Compound  Case  Theory  Remark  Result
pristine TiN(100)  reaction [C2H5S]* + Ru(tmm)(CO)3 → [C2H5S]Ru(tmm)(CO)2* + CO (Ru(tmm)(CO)3 = tricarbonyl(trimethylenemethane)ruthenium) at a full inhibitor layer of diethyl disulfide (bound by Et2S2 → 2 C2H5S*; 2.8 per nm²), less one molecule per cell,, 1.78 nm² surface unit cell  r²SCAN+rVV10  not checked against measurements; other bonds change too  reaction energy (from the separated reactants to the adsorbed products) 0.09 eV; reaction energy (from the separated reactants to the separated products) 0.10 eV
a-HfO2 (6.7 OH/nm²)  reaction [C6H5FN]* + HfCl4 → Cl* + [C6H5FN]HfCl3 at a full inhibitor layer of FC6H4NH2 (bound by FC6H4NH2 + OH* → C6H5NF* + H2O; 3.3 per nm²), less one molecule per cell,, 1.19 nm² surface unit cell  rev-vdW-DF2//r²SCAN+rVV10  not checked against measurements; in the adsorbed product the ligand only bridges to the surface; one patch of a glass that a learned potential made  reaction energy (from the separated reactants to the adsorbed products) -1.38 eV
clean Ru(0001) surface  reaction C2H5S* → C2H5* + S* at a full inhibitor layer of diethyl disulfide (bound by Et2S2 → 2 C2H5S*; 2.5 per nm²), 1.57 nm² surface unit cell  optB88-vdW//r²SCAN+rVV10  r2SCAN+rVV10 missed its lab check on layers' densities and losses; the products may lie far above their lowest places  reaction energy (to the adsorbed products) 0.00 eV
bare W(110)  reaction C4H11O3Si* + H2 → Si(nBu)(OH)3 + H* at a full inhibitor layer of butyltrihydroxysilane (bound by Si(nBu)(OH)3 → SiC4H11O3* + ½ H2; 5.4 per nm²), 1.48 nm² cell  RPBE//r²SCAN+rVV10  r2SCAN+rVV10 missed its lab check on layers' densities and losses  reaction energy (from the separated reactants to the adsorbed products) 1.12 eV; reaction energy (from the separated reactants to the separated products) -1.39 eV; reaction energy (from the separated reactants to the separated products, with the surface annealed) -1.85 eV; desorption energy of the gaseous product -2.51 eV